[r2SCAN-D4/SMD//B3LYP-D4] the aqueous oxidation of the Si-Si bond of SiH2-SiH2 in the ring SiH2(SiH2)3 (a cluster model of amorphous silicon) by H2O2, 3 further explicit waters, etchant at 1 mol/L, an alternative to the lowest path found, multistep oxidation (remark: this method missed its lab check): Gibbs energy barrier at 25 °C (largest rise from the reactants or any minimum reached first) = 74.0 kJ/mol
[HSE06 ΔSCF] Al2O3/In0.5Ga0.5As(110), mean line of the regular O atoms inside the amorphous Al2O3 in a stack (remark: one small model of the interface; the alloy is an ordered stand-in): core-level O 1s binding energy (from the valence band maximum of In0.5Ga0.5As, calibrated to one measured line) = 532.25 eV
[HSE06 on r2SCAN geometries] a-InGaZnO4 model prepared by cooling at 3 K/ps, Zn atom (bonded to 4 O; 3.76 Å from the defect) at an O vacancy holding one H (charge +1; as H on metal; the missing O was bonded to 1 In, 1 Ga and 2 Zn; nearest metals Ga at 1.9 Å, Zn at 2.1 Å, Zn at 2.5 Å, In at 2.6 Å and Ga at 3.5 Å) (remark: such values missed their lab check; a learned potential made the glass): quadrupole coupling C_Q of ⁶⁷Zn = 27.7 MHz
[ωB97M-V/C-PCM//B3LYP-D4] silicon nitride wet-etch step in which water, aided by H3PO4, cleaves the Si-N bond of the model cluster Si(NH2)2(OH)-NH2 in aqueous solution, with 3 extra explicit water molecules and 1 M etchant, via an associative route (remark: this method missed its lab check; the change with temperature is unreliable; ωB97M-V's Si-N barriers are far below those from measured etch rates): log10 of the Eyring rate per bond in s⁻¹ (80 °C, 1 mol/L of etchant) = 9.4, log10 of the Eyring rate per bond in s⁻¹ (160 °C, 1 mol/L of etchant) = 8.2
[B2GP-PLYP-D3(BJ)//ωB97X-D3(BJ)] NH2⁻ formation through loss of neutral OH in DEA to gaseous NH2OH, parent molecule: hydroxylamine (remark: not checked against measurements): thermochemical threshold energy at 0 K = 1.88 eV
[rev-vdW-DF2//r2SCAN+rVV10] CH3/Si(111) at 1 ML coverage (one CH3 on every topmost Si), etch step (*Si)3Si(CH3) + HCl(g) → (*Si)2SiCl(CH3) + *SiH (HCl breaking the Si-Si back bond), 1.15 nm² surface cell (remark: r2SCAN+rVV10 missed its lab check on barriers): activation barrier (from the adsorbed state) = 2.04 eV, transition-state energy (relative to the separated reactants) = 1.90 eV, reverse barrier = 0.96 eV
[r2SCAN+rVV10//rev-vdW-DF2] the reaction PH2* → PH* + H* on Ni/Si-terminated NiSi(010) (axes b < a < c) (remark: the same calculation in rev-vdW-DF2 missed its lab check): activation barrier from the adsorbed reactant = 0.08 eV
[HSE06 on r2SCAN geometries] amorphous phase of In-Ga-Zn-O with 2:2:1 cation stoichiometry, In atom (bonded to 6 O; 3.20 Å from the defect) at interstitial H (charge +1; as a hydroxyl; nearest metals In at 2.6 Å, Ga at 2.6 Å, In at 2.7 Å, Ga at 2.7 Å and Ga at 3.0 Å) (remark: such values missed their lab check, which had only other elements; a learned potential made the glass): quadrupole coupling C_Q of ¹¹⁵In = 119 MHz
[PBEsol ΔSCF on r2SCAN+rVV10 geometries] bare RuAl(110) surface, surface Al atom (bonded to 6 Ru and 3 Al, and to C and Ru of the adsorbate; level with the adsorbate-free surface's top heavy atom) beside intact adsorbed tricarbonyl(2,3-dimethylbutadiene)ruthenium, surface coverage 1.00 nm⁻² (remark: its lab check passed, but had no case like this; at best metastable, as a reacted form is lower): core-level Al 2p3/2 binding-energy shift (relative to the substrate's own line) = 0.45 eV
[rev-vdW-DF2] the reaction Ru(EtCp)(dmpd)* → Ru(CH3C(CH2)CHC(CH2)CH2)(EtCp)* + H* on Ru(10-15), dmpd: 2,4-dimethylpentadienyl (remark: this method puts whole depositions too far uphill): reaction energy (each species adsorbed separately) = -1.36 eV
[transition-state theory on HSE06-D3(BJ)//r2SCAN+rVV10] methylated amorphous SiO2 (a model of SiOCH), with 2.8 Si-CH3 and 1.4 OH per nm², iodoethane adsorbed, 1.45 nm² cell, gas at 10 Pa (remark: not checked against measurements; one patch of a glass that a learned potential made; the slab may have a lower form): log10 of the equilibrium fractional coverage by the intact molecule, ignoring reactions (250 °C) = -6.7
[PBE0-D3(BJ)/SMD//B3LYP-D4] aqueous-phase water attack that cleaves the Si-C bond of a low-k carbon-doped oxide model (the SiF3-CH3 cluster), no further explicit waters, etchant at 1 mol/L, direct path with no adduct (remark: this method missed its lab check): Gibbs energy barrier at 25 °C (largest rise from the reactants or any minimum reached first) = 187.2 kJ/mol, log10 of the Eyring rate per bond in s⁻¹ (25 °C, in pure water) = -20.0
[PBEsol] hexagonal titanium (Ti) (P6_3/mmc), under uniaxial tension along [10-10], all other stress components relaxed (remark: in r2SCAN the structure is unstable, or nearly so, even before it's strained; sensitive to the electronic smearing): true tensile stress (at 15% tensile strain) = 10.6 GPa, true tensile stress (at 17.5% tensile strain) = 11.4 GPa, true tensile stress (at 20% tensile strain) = 11.9 GPa, true tensile stress (at 22.5% tensile strain) = 11.7 GPa, true tensile stress (at 25% tensile strain) = 11.4 GPa
[HISS] sinoite (disilicon dinitride oxide), O vacancy, total magnetic moment 1 μB for q = -1 and 0 μB for q = -2 (remark: a lower electronic state was found; such barriers missed their lab check, and real ones can be far lower): classical capture barrier from the configuration-coordinate curves (electron capture at charge -1) = 0.18 eV, Marcus capture barrier (electron capture at charge -1) = 0.19 eV
[r2SCAN-D4//ωB97X-D3(BJ)] gas-phase dissociative ionization e⁻ + 4-CF3C6H4NH2 → C7H6F2N⁺ (SMILES Nc1ccc([C](F)F)cc1) + F + 2 e⁻, parent molecule: 4-(trifluoromethyl)aniline: thermochemical threshold energy at 0 K = 10.90 eV
[PBEsol ΔSCF on r2SCAN geometries] monoclinic HfO2(010) between TiN(001) electrodes with 3.7 more O per nm², O atom (bonded to 3 Hf at 2.02 to 2.16 Å; 2.7 Å from the defect's centre; 4.4 Å into the monoclinic HfO2(010) from the electrode's outer plane) at C on O's site (2.2 Å into the monoclinic HfO2(010) from the electrode's outer plane) in a stack (remark: atoms' shifts narrowly missed their lab check; one small model of the interface; the oxide's binding energies are probably too high): core-level O 1s binding energy (from the Fermi level, calibrated to one measured line) = 530.33 eV
[rev-vdW-DF2] HCOO/Rh(211), surface cell area 1.07 nm²: work function (0.9 per nm²) = 5.01 eV, mean Bader charge per adsorbate (0.9 per nm²) = -0.53 e, work function (2.8 per nm²) = 4.73 eV, mean Bader charge per adsorbate (2.8 per nm²) = -0.51 e, work function (3.7 per nm²) = 4.63 eV, mean Bader charge per adsorbate (3.7 per nm²) = -0.51 e
[rev-vdW-DF2] (100) face of bare copper, ordered monolayer of the phosphonic acid C8H19O3P (R-PO(OH)2 → RPO3H* + ½ H2, R = octyl), 3.94 × 10¹⁴ molecules/cm², 1 per cell (remark: this kind of calculation missed its lab check; such changes were mostly too negative): change in work function on coating = -1.43 eV
[CCSD(T)//ωB97X-D3(BJ)] dissociative electron ionization of gaseous Ga(OAc) to rearranged OAc⁺ + Ga + 2e⁻ (remark: not checked against measurements): thermochemical threshold energy at 0 K = 12.41 eV
[binary-encounter-Bethe (BEB) theory on Hartree-Fock orbitals with an ωB97M-V threshold] gaseous Mg(OEt)2, name: diethoxomagnesium (remark: not checked against measurements): peak total electron-impact ionization cross section = 16.9 Å², electron energy at the peak of the ionization cross section = 78 eV
[PBE0-D3(BJ)] gas-phase reaction Al(N(CH3)2)2(MeCp) → Al(N(CH3)2)2 + MeCp (remark: not checked against measurements): reaction enthalpy at 298 K = 302.3 kJ/mol, reaction entropy at 298 K and 1 bar = 204 J/(mol K)
[r2SCAN+rVV10] hydroxylated monoclinic ZrO2(-111), with 4.5 bridging OH per nm², reaction C4H9S* → C4H8 + S* + H* at a full inhibitor layer of butanethiol (bound by BuSH + OH* → C4H9S* + H2O; 3.0 per nm²), 1.33 nm² cell: length of the new H-O bond in the product = 0.97 Å
[rev-vdW-DF2] (110) facet of NiAl, Al/Ni-terminated, with adsorbed NH, surface cell area 0.94 nm² (remark: the surface itself rearranges): work function (10.7 per nm²) = 3.19 eV, mean Bader charge per adsorbate (10.7 per nm²) = -1.42 e, work function (12.8 per nm²) = 3.09 eV, mean Bader charge per adsorbate (12.8 per nm²) = -1.35 e
[HSE06] a vacancy of S beside a vacancy of S in the same plane in free-standing monolayer 1T-SnS2: highest stable charge = 2 e, lowest stable charge = 0.00 e
[LAK on r2SCAN geometries] amorphous phase of In-Ga-Zn-O with 1:3:6 cation stoichiometry, Zn atom (bonded to 4 O; 3.47 Å from the defect) at an O vacancy (charge 0; the missing O was bonded to 1 In, 2 Ga and 1 Zn; nearest metals Ga at 1.6 Å, Ga at 1.7 Å, Zn at 1.8 Å, In at 2.8 Å and Ga at 3.2 Å) (remark: such values missed their lab check; a learned potential made the glass): quadrupole coupling C_Q of ⁶⁷Zn = 37.1 MHz
[harmonic transition-state theory on r2SCAN+rVV10//rev-vdW-DF2] surface reaction CH2CHCHC_ads → CHCHCHC_ads + H_ads on RhAl(110), Al/Rh termination (remark: the same calculation in rev-vdW-DF2 missed its lab check on barriers): log10 of the forward rate constant in s⁻¹ (200 °C) = 6.7, log10 of the forward rate constant in s⁻¹ (300 °C) = 7.9, log10 of the forward rate constant in s⁻¹ (400 °C) = 8.7, log10 of the backward rate constant in s⁻¹ (300 °C, per site at unit coverages) = 6.3
[PBEsol] orthorhombic La2 Sn1 Zn5 (Cmcm), r²SCAN geometry, a < c < b setting: ballistic conductance per area (across the (111) plane) = 0.321 ×10¹⁵ S/m²
[PBE0-D3(BJ)/SMD//B3LYP-D4 with no outer waters] aqueous complex formation ([Ca(H2O)9]^2+ + NH2OH = [Ca(NH2OH)(H2O)7]^2+ + 2 H2O), ligand, in any protonation state: hydroxylamine (remark: the same calculation in ωB97M-V/SMD missed its lab check; the method's mean absolute error on like measurements is 8.8 log units): log10 of the binding constant at 25 °C = 2.2
[transition-state theory on HSE06-D3(BJ)//r2SCAN+rVV10] amorphous HfO2 with 6.7 OH per nm², full inhibitor layer of diethyl sulfide (bound by Et2S → Et2S*), 1.19 nm² cell, 2.5 molecules per nm² (remark: r2SCAN+rVV10 missed its lab check on layers' densities and losses; one patch of a glass that a learned potential made; this layer may not form): log10 of the rate constant of molecular desorption in s⁻¹ (150 °C) = 8.0, log10 of the rate constant of molecular desorption in s⁻¹ (250 °C) = 9.7, log10 of the rate constant of molecular desorption in s⁻¹ (350 °C) = 10.9, log10 of the rate constant of molecular desorption in s⁻¹ (450 °C) = 11.7
[ωB97M-V//ωB97X-D3(BJ)] gas-phase dissociative electron attachment e⁻ + Ge(CH2SiMe3)Cl3 → Ge(CH2SiMe3)Cl2⁻ + Cl (remark: not checked against measurements): thermochemical threshold energy at 0 K = 1.04 eV
[HSE06-D3(BJ)//r2SCAN+rVV10 with a ωB97M-V cluster correction] Si0.5Ge0.5(100), with OH on each dimer's Si and H on its Ge, on alternate sides of the row, etch step (*Ge)(*GeH)(*Si)Si(OH) + HF(g) + H2O(g) → (*GeH)(*Si)SiF(OH) + *GeH + H2O(g) (HF breaking the Si-Ge back bond, with H2O as the proton's relay), at the Si that starts bonded to O at 1.66, Si at 2.36, Ge at 2.39 and Ge at 2.47 Å, whose 2.39 Å bond breaks, 1.22 nm² cell (remark: not checked against measurements; one random arrangement of the alloy): co-adsorption energy of both molecules before reaction (negative if bound) = -1.12 eV, reaction energy (from the separated reactants to the separated products) = -0.75 eV, reaction energy (from the separated reactants to the adsorbed products, before desorption) = -1.18 eV, desorption energy of the gaseous product = 0.43 eV
[PBE0-D3(BJ)//ωB97X-D3(BJ)] gaseous SbO2Cl, name: chlorodioxoantimony (remark: not checked against measurements): vertical ionization energy = 11.30 eV, adiabatic ionization energy = 10.81 eV, vertical electron affinity = 2.05 eV, adiabatic electron affinity = 3.49 eV, anion vertical detachment energy = 4.14 eV